{"formula": "6-cation-layer α-Ga2O3(11-20) slab (corundum, R-3c) in vacuum", "case": "hkl in the 5.0 × 5.0 × 13.4 Å cell setting, 2 H2O/39 Å² adsorbed on each face", "xc": "r2SCAN+rVV10", "remark": "not checked against measurements", "energy relative to the bulk β (C2/m) phase and free H2O at 0 K [meV per cation]": 81.0, "energy of the crystal that it was cut from relative to the bulk β (C2/m) phase [meV per cation]": -1.3}